Calculated properties

harmonic transition-state theory on rev-vdW-DF2 gives the reaction Al(EtCp)Cl2* → AlCl2* + (EtCp)* on Al/Co-terminated CoAl(110) (remark: this method missed its lab check on barriers; the program warned about an electronic state) a log10(kf/s⁻¹) at 200 °C of 7.2, a log10(kf/s⁻¹) at 300 °C of 8.3, a log10(kf/s⁻¹) at 400 °C of 9.1, a log10 of the site-normalized backward rate constant in s⁻¹ at unit coverages, 300 °C of 9.2 and a log₁₀ of the surface reaction probability per collision from the gas phase at 300 °C of 0.0.
RPBE//r²SCAN+rVV10 predicts that GaN(0001), with NH2 on three in four of the top Ga atoms and NH3 on the rest, after replacing 5.7 NH2 per nm² by F (1.05 nm² cell) (remark: the polar slab has an unscreened field) has a modification-induced vacuum level shift, measured against the potential deep inside the slab of 0.99 eV.
DFT (PBEsol) gives rutile-structured TiO2 with Al-for-Ti and F-for-O substitutions (1 and 1, respectively, per 8-f.u. supercell) (coherent epitaxial (101) film on SnO2, most stable of the arrangements tested, P1 structure, in the ideal rutile frame) (remark: the same calculation in r2SCAN+rVV10 missed its lab check; for one orientation of the dopants; the cell is polar, so this may be a frozen ferroelectric's response; r2SCAN+rVV10 missed a lab check of how strain shifts anatase's soft mode; undoped rutile TiO2 comes out much too soft) a wavenumber of the soft transverse optical phonon polarised along a of 181 cm⁻¹, a b-axis soft-mode frequency of 108 cm⁻¹, a soft phonon frequency for polarization along c of 95 cm⁻¹, a Δε_soft/ε_ion along a of 0.45, a Δε_soft/ε_ion along b of 0.13 and a soft-mode fraction of the ionic dielectric tensor component ε_ion,cc of 0.26.
r²SCAN-D4//ωB97X-D3(BJ) gives the TiH2Cl⁺ (rearranged) + Cl + 2e⁻ channel in the electron ionization of gas-phase TiH2Cl2 (remark: not checked against measurements) a 0 K thermochemical limit for the reaction of 12.13 eV.